Simulation summary

[r2SCAN on HSE06 geometries] 4H-SiC [P63mc], Tc on Si's site, 4H polytype, charge +1, spin 1, on the quasi-cubic site of Si, about C3v symmetry, nucleus: C with 3 Si at 1.89 to 1.91 Å and 1 Tc at 1.97 Å, 1.97 Å from the atom with the most spin, mean of 3 alike: Voronoi spin population of the atom = 0.033 electrons
[DD-PBE0 on HSE06 geometries] monoclinic HfO2 [P2_1/c], point defect Ir_Hf, charge +2, spin 3/2, about C1 symmetry, nucleus: Hf with 7 O at 2.02 to 2.40 Å, 3.39 Å from the atom with the most spin (remark: the ground state is unsure): Voronoi spin population of the atom = 0.003 electrons
[DD-PBE0 on HSE06 geometries] diamond cubic Si [Fd-3m], point defect Co_i, charge 0, spin 1/2, about D3d symmetry, nucleus: Si with 4 Si at 2.33 to 2.36 Å, 4.49 Å from the atom with the most spin, mean of 6 alike (remark: not HSE06's ground state): Voronoi spin population of the atom = -0.002 electrons
[r2SCAN on HSE06 geometries] HfZrO4 [Pc], point defect Rh_Hf, polar orthorhombic phase, Hf and Zr in alternate (001) planes, charge 0, spin 1/2, about C1 symmetry, nucleus: Rh with 6 O at 1.94 to 2.09 Å, part of the defect and with the most spin: Voronoi spin population of the atom = 0.667 electrons
[DD-PBE0 on HSE06 geometries] rutile SnO2, point defect Rh_Sn, charge 0, spin 1/2, about D2h symmetry, nucleus: Sn with 6 O at 2.06 to 2.07 Å, 5.87 Å from the atom with the most spin, mean of 4 alike: Voronoi spin population of the atom = 0.000 electrons
[DD-PBE0 on HSE06 geometries] monoclinic ZrO2, Si_Zr-V_O associate, charge -1, spin 1/2, on the O site with 3 Zr at a mean 2.09 Å, about C1 symmetry, nucleus: Si with 2 O at 1.69 to 1.72 Å and 1 Zr at 2.77 Å, part of the defect and with the most spin: Voronoi spin population of the atom = 0.481 electrons
[PBEsol on HSE06 geometries] HfSiO4 [I4_1/amd], point defect Co_Hf, charge -2, spin 3/2, about Cs symmetry, nucleus: Hf with 8 O at 2.04 to 2.33 Å, 3.5 Å from the atom with the most spin: Voronoi spin population of the atom = 0.002 electrons